1. AcSbOSe2 (P4/nmm, no. 129): LDA E_form -1.76 eV per atom
2. IrSr3O6 (C2/m, no. 12): PBEsol (remark: doubtful: two programs disagree under PBEsol) E_form -2.14 eV per atom
3. WTa2B6 (R-3m, no. 166): HSE06 (remark: doubtful: it includes the strain energy of another functional's geometry) E_form -0.49 eV per atom
4. MoWCoNi4Cu (I4mm): PBEsol E_form 0.17 eV per atom
5. Sn2IrMn2Sc3Ge (Pm, no. 6): N12 E_form -0.58 eV per atom
6. YCu3P2 (C2/m): PET-OMat-S (machine-learned potential) E_form -0.58 eV per atom
7. Cu3Ni6Ru5Co (P31m, no. 157): r²SCAN (remark: doubtful: it includes the strain energy of another functional's geometry) E_form 0.12 eV per atom
8. SiTeI (C2/m): LDA E_form -0.29 eV per atom
9. Ga2Ag2STe3 (C2, no. 5): PBEsol E_form -0.28 eV per atom
10. Au2SrP (I-4m2, no. 119): SevenNet-0 (machine-learned potential) E_form -0.73 eV per atom
11. Fe2UCSi (Cmcm, no. 63): PBEsol E_form -0.42 eV per atom
12. SrPd2Al (P63/mmc): PET-OMAD-S (machine-learned potential) E_form -0.73 eV per atom